* CrMnBr6 (space group Fdd2, No. 43): r2SCAN+U volumetric mass density 4.27 g/cc, E_compound − E_competing phases 46 meV atom⁻¹